Simulation summary

DFT-r2SCAN predicts that a neutral Rh_Zn center in MgRh4ZnGa2 intermetallic [#123] (32 atoms per supercell, pure elements as reference) has a formation energy of 1.8 eV.
DFT-HSE06 gives the (10-11) surface of barium strontium antimonide (Ba2SrSb2) [#164] (12.3 Å thick film) a computed band gap of 1.3 eV.
DFT (LDA) gives scandium bismuth selenide (ScBiSe3) [#11] a conduction-band effective mass of 0.61 m₀.
rev-vdW-DF2 predicts that the (10-10) surface of LaPd2Ga intermetallic [#166] (7.6 Å thick film) (remark: doubtful: it includes the strain energy of another functional's geometry) has a surface energy of 1.4 J m-2.
PET-OMat-S (machine-learned potential) gives scandium hafnium zirconium nitride (Sc2Hf5ZrN8) [#139] a Hill shear modulus of 155.8 GPa, an aggregate Young's modulus Y (VRH) of 384.3 GPa, a highest zone-center phonon frequency of the computed cell of 541.3 cm-1, a formation energy referenced to the Pm-3m phases of ScZr3N4 and ScHf3N4 of -2.330 meV per atom, a Poisson's ratio (Voigt–Reuss–Hill average) of 0.233 and a polycrystalline longitudinal sound velocity of 6.511 km s⁻¹.
DFT-r2SCAN predicts that Ba2Al2P2O [#139] has a near-Fermi-level density of states (DOS, window half-width ≈ 0.4 eV) of 0.358 states/eV per atom.
DFT-HSE06 predicts that Si2CSn (100) [#42] (16.5 Å thick film) has a computed direct gap E_g,dir of 1.312 eV.
DFT-r2SCAN gives a Cd_Nb center in A15 Nb3Al [#223] (1 in every 24 substituted) a lattice parameter along the a axis of 5.192 Å, a ⟨d_NN⟩ (dopant site, 14-fold coordination) of 3.065 Å and a relative change in volume per atom of 0.507 %.